Calculated properties

When Al(C2H5)I2 on the Al-terminated (110) surface of Al3Ta is calculated with rev-vdW-DF2, the smallest bond length between Al of the adsorbate and Ta of the surface is 2.78 Å, the minimum Al(ads)-Al(surf) bond distance is 2.96 Å, the smallest bond length between I of the adsorbate and Al of the surface is 2.76 Å, the Al–C bond distance in the adsorbate is 2.00 Å, the adsorbate C–C bond length is 1.53 Å and the longest Al-I bond length in the adsorbate is 2.86 Å.